Formula, Symmetry, Case, Theory, Remark, Result
the reaction CH3OH* → CH3O* + H* on Ru(0001) precovered with 2.5 acac per nm², -, "1.59 nm² cell, acac: acetylacetonate", optB88-vdW//rev-vdW-DF2, the same calculation in rev-vdW-DF2 missed its lab check on clean surfaces' barriers, "forward barrier Ea,fwd, referenced to the adsorbed reactant 0.78 eV; reverse barrier referenced to the products adsorbed separately 1.31 eV"
interstitial H in amorphous In-Ge oxide (In:Ge = 5:1), -, "Fermi level at the conduction band minimum, against ½H2", HSE06 (relaxed in HSE06), "a learned potential made the glass; not checked against measurements; some of its traps are shallow in r2SCAN, and may ionise in a larger cell", "formation energy standard deviation among defect sites, charge -1 0.39 eV"
adsorbate-free β-Si3N4(0001), -, "C atom (bonded to 2 F and C) of intact adsorbed hexafluorobutadiene, 0.67 nm⁻² coverage", r2SCAN on r2SCAN+rVV10 geometries, "the surface is metastable, as it has a lower form; at best metastable, as a reacted form is lower", atoms-in-molecules (AIM) charge on C in the ground state 1.22 e
a-Ga2O3, -, "O atom (bonded to 3 Ga; 2.63 Å from the defect) at an O vacancy with one H 3.0 Å away (charge -1; as H on metal; the missing O was bonded to 3 Ga; the metals nearest to the vacant site are Ga at 1.0 Å, Ga at 1.8 Å, Ga at 2.5 Å, Ga at 3.0 Å and Ga at 3.2 Å)", DFT (r2SCAN), "not checked against measurements; a learned potential made the glass; metals trap two of the electrons; includes a lasting rearrangement of the glass; without the cell's charged background, about 0.2 eV higher per unit of positive charge; with the core hole its sign may differ", initial-state O 1s core-level binding energy shift relative to the O average in the defect-free film -0.58 eV; change in the atom's initial-state O 1s binding energy on introducing the defect -0.09 eV
InSb (F-43m) at a substitutional Bi doping level of 4.5×10²⁰ cm⁻³ (Sb-site dopant fraction x = 3.12%), -, "ordered neutral dopants, r2SCAN+rVV10 lattice parameters of the pristine host, spin-orbit coupling neglected", DFT (r2SCAN), not checked against measurements, impurity scattering potential for electrons (rms matrix element times cell volume) at q = 0.83 Å⁻¹ and 0.74 eV from the conduction band edge 17 eV Å³
one additional O atom incorporated in an amorphous Ni60Nb40 matrix, -, mean of the per-cell values, r2SCAN on a learned potential's geometries, "a learned potential made the glass; too high, as those sites weren't relaxed in DFT", "median relative site energy vs. the most stable site, other sites only 1.65 eV"
"thermal ALD of Cu on Cu(111) from [CuI]3, then O2, then NH3", -, "doses: 10 Pa for 2 s then 100 Pa for 10 s then 100 Pa for 10 s, with 5 s purges", a mean-field microkinetic model on rev-vdW-DF2 (worse than guessing on published processes), "this model missed its lab check; growth may be false or begin too cold, as the functionals may put it too far downhill; saturation is unsure, as dense layers rebuild the surface; by-products leave only because the model's crowding weakens their binding; self-limited growth, with solid Cu3N (which is unstable to its elements at 300 °C, and so stands for an impure film) favoured", net Cu growth per cycle at 200 °C 3.1 atoms/nm²
zinc-blende GaAs, F-43m, "N on As's site next to Si on Ga's site, in its lowest form at each charge", DD-r2SCAN, the pair may not be bound, "relaxation volume in charge state +1 with the Fermi level at the valence band maximum -31.2 Å³; relaxation volume of the defect with charge +1, electron chemical potential at the CBM -13.1 Å³; strain derivative of the defect formation energy, dE_f/dε, for biaxial tension in the (001) plane, q = +1, EF at the VBM 167 meV/%; strain sensitivity of the defect formation energy under [110] uniaxial tensile stress, signed minimum over orientations (q = +1, Fermi level at VBM) 76 meV/%; maximum strain derivative of the defect formation energy over orientations, uniaxial tension along [110], charge state +1, Fermi level at the VBM 89 meV/%"
Mg3CdTe4, P-43m, "interstitial Li, an ordered alloy", r2SCAN+rVV10, -, "Q_Bader(Li), q = +1 0.88 e"
"layered hexagonal Zn0.67Mg0.33O, held flat, with Si substituted on 2.08% of cation sites and 2.08% of cation sites left vacant for charge compensation", -, "zero stress, one Zn30Mg16SiO48 special quasirandom structure (SQS)", r2SCAN+rVV10, -, "mean Zn charge state from Bader partitioning, positive for electron loss 1.30 e; mean Mg charge state from Bader partitioning, positive for electron loss 1.74 e; mean Si charge state from Bader partitioning, positive for electron loss 3.30 e; mean O charge state from Bader partitioning, positive for electron loss -1.46 e"
InGaZnO4, P2/m, "defect pair of interstitial F and interstitial F, cation-ordered structure, total magnetic moment 1 μB for q = -1 and 0 μB for q = -2, metastable configuration at q = -2", HISS + one-dimensional multiphonon theory with HSE06 coupling, "one charge is never the lowest (negative U); from an extrapolated curve; other routes probably dominate; such values missed their lab check badly, and real capture can be far faster", "direct nonradiative multiphonon hole capture cross section at room temperature, initial charge state -2 2.9e-16 cm²"
cubic Y2O3, Ia-3, "vanadium (V, which isn't a vacancy) on Y's site, on the Y site with 6 O neighbours at a mean 2.28 Å, net spin 1 μB at charge +3 and 0 μB at charge +2", hybrid DFT (HSE06), "the host also self-traps holes; such barriers missed their lab check, and real ones can be far lower", "ΔEb for hole capture, q = +2 (classical, from potential energy curves along the configuration coordinate) 0.19 eV"